Computed values

Ti6Ni16Ge7 (space group Fm-3m, #225) / r²SCAN / imaginary part of the interband dielectric function at 3 eV 18 / imaginary part of the interband dielectric function at 5 eV 7.3
Y4BiPTe2 (space group P2/m, #10) / r2SCAN+rVV10 / imaginary part of the interband dielectric function at 0.5 eV 14 / imaginary part of the interband dielectric function at 0.75 eV 5.9 / imaginary part of the interband dielectric function at 1 eV 5.1 / imaginary part of the interband dielectric function at 1.25 eV 5.7 / imaginary part of the interband dielectric function at 1.5 eV 5.8 / imaginary part of the interband dielectric function at 2 eV 6.2